DFT results

Y$_{3}$Ag$_{2}$ (space group P4/mbm, no. 127), (100) surface plane, 4.2-Å-thick slab by DFT-PBE → surface energy per unit area 1.05 J/m²